We ran HSE06+BSE on Zn₂PN₃ (space group #36) and found that its refractive index at 589 nm with excitons is 2.344.
Measurements on MgSiO3 (clinoenstatite) find a refractive index of 1.66 (at 589 nm, single value). When MgSiO3 post-perovskite (space group Cmcm) is calculated with HSE06+BSE, the refractive index at 589 nm with excitons is 1.848.
We ran HSE06+BSE on CaMgTaN3 (space group C2) and found that its refractive index at 589 nm with excitons is 2.733.
We ran HSE06+BSE on SrCaF4 (space group P4/nmm) (4 + 4 superlattice) and found that its refractive index at 589 nm with excitons is 1.551.
We ran HSE06+BSE on ZrSnO₄ (space group #65) ((1,1) superlattice) and found that its refractive index at 589 nm with excitons is 2.131.
As measured, SiC (P63mc) has a refractive index of 2.6686 (2H, at 500 nm). We ran G0W0+BSE on 2H-silicon carbide (space group #186) and found that its refractive index at 589 nm with excitons is 2.745.
When MgZnPN₃ (space group #8) ((1,1) superlattice) is calculated with HSE06+BSE, the refractive index at 589 nm with excitons is 2.245.
When Ca2Mg2TaNbN6 (space group C2) (1 + 1 superlattice) is calculated with HSE06+BSE, the refractive index at 589 nm with excitons is 2.854.
When tetragonal silicon disulfide is calculated with G0W0+BSE, the refractive index at 589 nm with excitons is 2.357.